Task: estimate the r2SCAN result for BaMgAsBr (P4/nmm) ((110) in-plane biaxial strain of +2%).
Answer: strain normal to the (110) plane -0.975 %

Q: What does r2SCAN give for TiPdAu (I4mm) (-0.5% biaxial strain in the (110) plane)?
A: The strain normal to the (110) plane is 0.331 %.

Task: estimate the r2SCAN result for tetragonal rutile VO₂ ((110) in-plane biaxial strain of +1.5%).
Answer: strain normal to the (110) plane -0.498 %

Q: What does r2SCAN give for rutile GeO2 (P42/mnm) (+2% biaxial strain in the (110) plane)?
A: The strain normal to the (110) plane is -0.648 %.

Task: estimate the r2SCAN result for scandium aluminum nitride (ScAl₅N₆) (P4̄m2) ((110) in-plane biaxial strain of -1.6%).
Answer: strain normal to the (110) plane 1.743 %

Q: What does r2SCAN give for Ta2Co (I4/mcm) (+1% biaxial strain in the (110) plane)?
A: The strain normal to the (110) plane is -1.134 %.

Q: What does r2SCAN give for InGaB₂N₄ (I4̄2m) ((110) in-plane biaxial strain of -0.8%)?
A: The strain normal to the (110) plane is 0.445 %.

Task: estimate the HSE06 result for Pb₄SeTe₃ (P4/mmm) ((110) in-plane biaxial strain of -3%).
Answer: strain normal to the (110) plane 0.355 %

Q: What does r2SCAN give for MgCdSc8Zr2 (I4/mmm) (-0.8% biaxial strain in the (110) plane)?
A: The strain normal to the (110) plane is 0.524 %.

Task: estimate the HSE06 result for β-cristobalite SiO₂ (I4̄2d) ((110) in-plane biaxial strain of +3%).
Answer: strain normal to the (110) plane -0.524 %

Q: What does r2SCAN give for plattnerite (PbO₂) ((110) in-plane biaxial strain of +1%)?
A: The strain normal to the (110) plane is -0.408 %.

Task: estimate the r2SCAN result for Ag4SnSb (P4/mmm) (+1% biaxial strain in the (110) plane).
Answer: strain normal to the (110) plane -1.417 %